Computed values

Task: estimate the rev-vdW-DF2 result for an ordered monolayer of the aminosilane C12H29NSi (O-H* + R-SiMe2(NMe2) → O-SiMe2R* + HNMe2, R = octyl) on OH-terminated α-Al₂O₃(0001) with a bridging OH density of 15.3 nm⁻² (molecular coverage 2.56 nm⁻², 2 per periodic cell) (remark: this kind of calculation missed its lab check; such changes were mostly too negative).
Answer: change in work function on coating (the step in the vacuum level, with no band bending) 0.32 eV

Q: What does BEEF-vdW on rev-vdW-DF2 geometries give for an ordered monolayer of the alcohol C4H10O (R-OH → RO* + ½ H2, R = butyl) on clean cobalt (0001) surface (molecular coverage 3.81 nm⁻², 1 per periodic cell) (remark: this kind of calculation missed its lab check; such changes were mostly too negative)?
A: The change in work function on coating is -1.69 eV.

Task: estimate the r2SCAN+rVV10 on rev-vdW-DF2 geometries result for an ordered monolayer of the thiol C11H24S (R-SH → RS* + ½ H2, R = undecyl) on bare Cu(100) (3.94 molecules per nm², 1 per cell) (remark: this kind of calculation missed its lab check; without the metal adatoms that real thiolates bind; such changes were mostly too negative).
Answer: change in work function on coating -1.56 eV

Q: What does BEEF-vdW on rev-vdW-DF2 geometries give for an ordered monolayer of the amine C6H7N (R-NH2 → RNH2*, R = phenyl) on clean TiO₂ anatase (101) (molecular coverage 2.58 nm⁻², 1 per periodic cell) (remark: this kind of calculation missed its lab check; such changes were mostly too negative)?
A: The change in work function on coating (the step in the vacuum level, with no band bending) is -1.46 eV.